{"formula": "tetragonal BiAgCa", "sg": "P4/nmm, tetragonal", "xc": "LAK", "remark": "doubtful: it includes the strain energy of another functional's geometry", "E_f [eV atom⁻¹]": -0.5}
{"formula": "Pb2SSe", "case": "freestanding sheet", "xc": "r²SCAN", "remark": "without LO-TO splitting", "ω_max(Γ) [cm-1]": 252}